Simulation summary

## a-HfF₄, reaction Hf* + 4 F* + 4 SiH4(g) → Hf vacancy + HfH4(g) + 4 SiH3F(g) at a top Hf atom (originally bonded to 6 F), 1.39 nm² surface cell
HSE06-D3(BJ)//r2SCAN+rVV10 results
remark: r2SCAN+rVV10 missed its lab check on which materials etch; one site of one small amorphous model
ΔE_rxn per atom removed (overall reaction): 7.54 eV

## bulk PbF2 (space group Fm-3m), etch reaction PbF2(s) + CO(g) → PbF2(CO)(g)
HSE06-D3(BJ)//r2SCAN+rVV10 results
remark: only r2SCAN+rVV10 has a lab check's verdict
ΔE_rxn per atom removed (overall reaction): 2.27 eV

## crystalline GaF₃ (space group R-3c), etch reaction GaF3(s) + 2 NMe3(g) → GaF3(NMe3)2(g)
r2SCAN+rVV10 results
ΔE_rxn per atom removed (overall reaction): -0.27 eV

## β-ZrF₄(100) carrying one extra ZrF₄ formula unit, reaction Zr* + 4 F* + 3 SiI4(g) → ZrFI3(g) + 3 SiFI3(g) at the added Zr atom (originally bonded to 6 F), 1.54 nm² surface cell
RPBE//r2SCAN+rVV10 results
remark: r2SCAN+rVV10 missed its lab check on which materials etch
ΔE_rxn per atom removed (overall reaction): -0.59 eV

## fluorinated rutile SnO₂(110) (9.3 F/nm²), reaction Sn* + 4 F* + 4 H2(g) → Sn vacancy + SnH4(g) + 4 HF(g) at a top Sn atom (originally bonded to 5 O and 1 F), 1.29 nm² surface cell
rev-vdW-DF2//r2SCAN+rVV10 results
remark: r2SCAN+rVV10 missed its lab check on which materials etch; sensitive to the slab's thickness; the last uptake includes an O atom's return to its site
ΔE_rxn per atom removed (overall reaction): 6.08 eV

## α-AlF3(01-12) at its sixfold site, reaction Al* + 3 F* + 2 Ga(NMe2)3(g) → Al vacancy + AlF(NMe2)2(g) + 2 GaF(NMe2)2(g) at a top Al atom (originally bonded to 6 F), 1.92 nm² cell
rev-vdW-DF2//r2SCAN+rVV10 results
remark: r2SCAN+rVV10 missed its lab check on which materials etch
ΔE_rxn per atom removed (overall reaction): 5.34 eV

## LaCl₃(101̄0), reaction La* + 3 Cl* + 2 H(Me2amd)(g) → La vacancy + LaCl(Me2amd)2(g) + 2 HCl(g) (Me2amd = N,N'-dimethylacetamidinate) at a top La atom (originally bonded to 8 Cl), 1.96 nm² surface cell
RPBE//r2SCAN+rVV10 results
remark: r2SCAN+rVV10 missed its lab check on which materials etch
ΔE_rxn per atom removed (overall reaction): 3.23 eV

## crystalline ZnF₂ (space group P42/mnm), etch reaction ZnF2(s) + 2 PEt3(g) → ZnF2(PEt3)2(g)
r2SCAN+rVV10 results
ΔE_rxn per atom removed (overall reaction): 0.45 eV

## MgF₂(110), reaction Mg* + 2 F* + 2 NH3(g) → Mg vacancy + Mg(NH2)2(g) + 2 HF(g) at a top Mg atom (originally bonded to 5 F), 1.58 nm² surface cell
rev-vdW-DF2//r2SCAN+rVV10 results
remark: r2SCAN+rVV10 missed its lab check on which materials etch
ΔE_rxn per atom removed (overall reaction): 8.04 eV

## fluorinated bixbyite Y₂O₃(111) with 3.1 F/nm², reaction Y* + 3 F* + 3 CH3OH(g) → Y vacancy + Y(OCH3)3(g) + 3 HF(g) at a top Y atom (originally bonded to 3 O and 3 F), 1.94 nm² surface cell
rev-vdW-DF2//r2SCAN+rVV10 results
remark: r2SCAN+rVV10 missed its lab check on which materials etch
ΔE_rxn per atom removed (overall reaction): 9.56 eV

## NiCl2(10-14), reaction Ni* + 2 Cl* + 2 NH3(g) → Ni vacancy + Ni(NH2)2(g) + 2 HCl(g) at a top Ni atom (originally bonded to 5 Cl), 1.44 nm² cell
ωB97M-V//r2SCAN+rVV10 results
remark: r2SCAN+rVV10 missed its lab check on which materials etch; another spin state is close in energy
ΔE_rxn per atom removed (overall reaction): 5.59 eV

## bare α-Al2O3(0001), reaction Al* + 3 HCl(g) + en(g) → Al vacancy holding 3 H + AlCl3(en)(g) (en = ethylenediamine) at a top Al atom (originally bonded to 3 O), 1.37 nm² cell
ωB97M-V//r2SCAN+rVV10 results
remark: not checked against measurements
ΔE_rxn per atom removed (overall reaction): -3.28 eV

## CuCl(110), reaction Cu* + Cl* + PEt3(g) → Cu vacancy + CuCl(PEt3)(g) at a top Cu atom (originally bonded to 3 Cl), 1.60 nm² surface cell
ωB97M-V//r2SCAN+rVV10 results
remark: not checked against measurements; the whole slab distorted, so it may not be the real surface
ΔE_rxn per atom removed (overall reaction): 0.43 eV

## chlorine-terminated m-HfO₂(1̄11) with a Cl surface density of 9.2 nm⁻², reaction Hf* + 4 Cl* + dmpe(g) → Hf vacancy + HfCl4(dmpe)(g) (dmpe = 1,2-bis(dimethylphosphino)ethane) at a top Hf atom (originally bonded to 4 O and 3 Cl), 1.31 nm² surface cell
ωB97M-V//r2SCAN+rVV10 results
remark: not checked against measurements; includes the strain of a crowded layer; may include a rearrangement of the surface
ΔE_rxn per atom removed (overall reaction): -0.22 eV

## SrF₂(111), reaction Sr* + 2 F* + PEt3(g) → Sr vacancy + SrF2(PEt3)(g) at a top Sr atom (originally bonded to 7 F), 1.29 nm² surface cell
RPBE//r2SCAN+rVV10 results
remark: not checked against measurements
ΔE_rxn per atom removed (overall reaction): 4.48 eV

## bulk ZrO2 (space group P21/c), etch reaction ZrO2(s) + 4 CH3OH(g) → Zr(OCH3)4(g) + 2 H2O(g)
HSE06-D3(BJ)//r2SCAN+rVV10 results
remark: only r2SCAN+rVV10 has a lab check's verdict
ΔE_rxn per atom removed (overall reaction): 1.90 eV